{"compound": "Bi4 Li1 Nb3 O14", "space_group": "C2/c", "measured": "band gap 3.0 eV", "method": "DD-r2SCANH", "theoretical widest band gap in the vicinity of the Fermi level [eV]": 4.560, "theoretical HOMO-LUMO gap [eV]": 4.560}
{"compound": "IrCuAl2", "space_group": "Cmme", "system": "Cd substituting for Ir, 1 in 8", "method": "r2SCAN meta-GGA", "electronic density of states near the Fermi level (within about 0.4 eV) [states/eV per atom]": 0.223}